First-principles data

HSE06+D3(BJ) run on In8Te3Se4S (P3m1), neutral indium monovacancy (site 3 of 8), 48-atom cell, from the pure elements (remark: doubtful: it includes the strain energy of another functional's geometry) finished: defect formation energy = 3.47 eV
mBEEF run on ordered Sn0.2Ge0.8 (C2/m), neutral germanium monovacancy (site 3 of 4), 30-atom cell, Sn-rich (remark: doubtful: it includes the strain energy of another functional's geometry) finished: defect formation energy = 2.55 eV